First-principles data

Q: What does rev-vdW-DF2 give for Ir in place of one Ni atom in the top plane of the ferromagnetic Ni(111) surface?
A: The vertical position of Ir above the clean surface's outermost atoms is 0.04 Å, the shift of Ir from its lattice site is 0.04 Å, the nearest-neighbor Ir–Ni distance is 2.49 Å, the net charge on iridium (Bader partitioning) is -0.41 e, the change in the total magnetic moment of the slab is 0.0 μB and the maximum host-atom displacement is 0.04 Å.